First-principles data

compound	system	theory	remark	mean size of the quadrupole coupling C_Q of ¹¹⁵In (over all) [MHz]	mean size of the quadrupole coupling C_Q of ¹¹⁵In (over the 13 bonded to 5 O) [MHz]	mean size of the quadrupole coupling C_Q of ¹¹⁵In (over the 22 bonded to 6 O) [MHz]
amorphous In-Ga-Zn oxide (In:Ga:Zn = 3:2:1)	36 In atoms, defect-free, quenched sample 7	r2SCAN	such values missed their lab check, which had only other elements; a learned potential made the glass	195	254	162